formula; symmetry; functional; remark; energy relative to the P6222 structure [meV/atom]
tetragonal silicon dioxide; I41/amd, tetragonal; r2SCAN+D3(BJ); doubtful: it includes the strain energy of another functional's geometry; 167.8
anatase-type stannic oxide; -; r2SCAN+D3(BJ); doubtful: it includes the strain energy of another functional's geometry; -482.2